Calculated properties

We ran r²SCAN on ScCo3Si2 (P6/mmm, No. 191) and found that its volume is 12.6 Å^3/atom.

When Ti3WC4(01-18) (R-3m, No. 166) is calculated with r²SCAN+rVV10, the γ_surf is 1.91 J m-2.

We ran r²SCAN on Sc2NiGa3 (Cm, No. 8) and found that its incompressibility is 102 GPa.

When germanium on the indium site (GeIn) in ZnIn2GeN4 (I-42m, No. 121) is calculated with the study of a defect (r²SCAN, against HSE06's band edges), the defect formation energy for a midgap Fermi level, minimized over the allowed atomic chemical potentials is -1.19 eV.

We ran r²SCAN on Ni2Si (I4/mmm) and found that its total magnetic moment per atom is 0.00 μB per atom.

We ran r²SCAN+rVV10 on GdBiSe3 (R3m) and found that its density is 6.91 g cm⁻³, its decomposition energy ΔE_d (compound minus competing phases) is 53 meV/atom and its E_coh is 4.22 eV per atom.

We ran G₀W₀@r²SCAN on lithium bismuthate (Pccn, No. 56) (start: r²SCAN) and found that its lowest direct r2SCAN+G0W0 bandgap is 1.72 eV and its G₀W₀/r²SCAN gap difference E_g(direct) − E_g(fundamental) is 0.02 eV. As measured, LiBiO3 (Pccn) has an optical gap of 1.7 eV (diffuse reflectance).

We ran r²SCAN on double perovskite Sr2InTaO6 and found that its density is 7.01 g cm⁻³, its decomposition energy ΔE_d (compound minus competing phases) is -42 meV/atom and its E_coh is 6.08 eV per atom.